Calculations on rhombohedral CaMnSe2 [R-3m] with r2SCAN meta-GGA yield a nearest neighbours (Mn–Se) of 2.76 Å and a nearest neighbours (Ca–Se) of 2.93 Å.
With r2SCAN meta-GGA, we obtain for monoclinic Ag2Cr2O7 [C2/m] a hole mass (at 24° from the normal to the ab plane) of 0.83 m_e, a hole mass (along b) of 3.9 m_e and a hole mass (at 5° from [10−1]) of 8.9 m_e.
With r2SCAN meta-GGA, we obtain for orthorhombic WRh [Pmma] a states at Fermi level with spin-orbit coupling of 0.68 per eV per atom and a cohesive energy with spin-orbit coupling of 6.56 eV/atom.
Calculations on hexagonal LaPO4 [P6_222] with r2SCAN meta-GGA yield a nearest neighbours (P–O) of 1.54 Å and a nearest neighbours (La–O) of 2.47 Å.
Calculations on tetragonal Pd4Pt5Al4 [I4/m] with r2SCAN meta-GGA yield a mean Bader charge (Pd) of -0.65 e, a mean Bader charge (Pt) of -1.18 e and a mean Bader charge (Al) of 2.12 e.
With r2SCAN meta-GGA, we obtain for NaPdInF6 [P-31c] a mean Bader charge (Na) of 0.92 e, a mean Bader charge (Pd) of 1.31 e, a mean Bader charge (In) of 2.18 e and a mean Bader charge (F) of -0.73 e.
Calculations on orthorhombic Ce2Ru3Ge5 [Ibam] with r2SCAN meta-GGA yield a nearest neighbours (Ru–Ge) of 2.45 Å and a nearest neighbours (Ce–Ge) of 3.01 Å.
Calculations on rhombohedral Pu2BrF4 [R-3m] with r²SCAN+U yield a volume of 17.4 Å³/atom.
Calculations on monoclinic NaGaAs [C2/m] with r2SCAN meta-GGA yield an energy above hull of 0.0 meV/atom, a cohesive energy of 2.77 eV/atom and a density of 4.01 g/cm³.
Calculations on Pt2Au7 [P-62m] with r2SCAN meta-GGA yield a permittivity at 633 nm (ε1) of -7.8 and a permittivity at 633 nm (ε2) of 16.
With r²SCAN+rVV10, we obtain for TbSb2 [Cmce] an interband ε2 (3 eV) of 15 and an interband ε2 (5 eV) of 10.
With r2SCAN meta-GGA, we obtain for trigonal NiIr2 [P-3m1] a nearest neighbours (Ni–Ir) of 2.58 Å.
With r2SCAN meta-GGA, we obtain for rhombohedral Li2Au4AlSn [R-3m] a states at Fermi level with spin-orbit coupling of 0.27 per eV per atom.
With HSE06 hybrid DFT, we obtain for hexagonal ScHfN2 [P6_3/mmc] a calculated band gap of 0.00 eV.
With r²SCAN with spin–orbit coupling, we obtain for NiRh3Zn2 [Cmmm] an orbital moments (spins along b, Ni) of 0.081 μB and an orbital moments (spins along c, Ni) of 0.072 μB.
With r2SCAN meta-GGA, we obtain for orthorhombic ZrNi5B2 [Immm] a states at the Fermi level per eV per atom of its element (Zr 4d) of 0.43, a states at the Fermi level per eV per atom of its element (Ni 3d) of 0.41 and a states at the Fermi level per eV per atom of its element (B 2p) of 0.18.
Calculations on Sr2Pd6GaSi [C2/m] with r2SCAN meta-GGA yield a mean Bader charge (Sr) of 1.44 e, a mean Bader charge (Pd) of -0.66 e, a mean Bader charge (Ga) of 0.31 e and a mean Bader charge (Si) of 0.78 e.
With r2SCAN meta-GGA, we obtain for orthorhombic Zr3Ru4P4 [Immm] a nearest neighbours (Ru–P) of 2.29 Å and a nearest neighbours (Zr–P) of 2.76 Å.
Calculations on trigonal CoPtIrO6 [P-31c] with r²SCAN+U yield a sizes of spin moments (with spin-orbit coupling, Co) of 2.54 μB, a sizes of spin moments (with spin-orbit coupling, Ir) of 0.85 μB, a sizes of spin moments (with spin-orbit coupling, O) of 0.16 μB and a net spin moment (with spin-orbit coupling) of 0.28 μB per formula unit.
With r2SCAN meta-GGA, we obtain for triclinic Zn4In2Ga5 [P-1] a volume of 18.8 Å³/atom.
With r²SCAN+rVV10, we obtain for monoclinic Tl3AmSe3 [P2_1/m] a resistivity times mean free path along worst axis of 498 ×10⁻¹⁶ Ω m² and a spin polarisation of current of 100 %.
With r²SCAN+rVV10, we obtain for monoclinic (NH4)2MoO4 [C2/m] a volume of 9.3 Å³/atom.
Calculations on perovskite NaNiF3 with r²SCAN+U yield an electron mass (along a) of 4.9 m_e, an electron mass (along b) of 6.1 m_e and an electron mass (along c) of 6.4 m_e.
Calculations on Rh2Pd3Pt2 [C2/m] with r2SCAN meta-GGA yield a field gradient Vzz (Rh) of -0.93 ×10²¹ V/m² and a field gradient's asymmetry (Rh) of 0.06.